Simulation summary

- Au2AgZn, (110) film, about 10 Å thick, with Cd for the outermost Ag: HSE06 electron work function 4.38 eV
- MnCo4Al5 [P4/mmm], (110) surface plane, 4.0 Å slab: PBEsol+SOC electron work function 4.74 eV
- Mg4Au2In [R-3m], (10-11) surface plane, 7.9 Å slab: PBEsol electron work function 3.48 eV
- SrRhZn [P4/nmm], (100) surface plane, 11.2 Å slab: TM electron work function 3.01 eV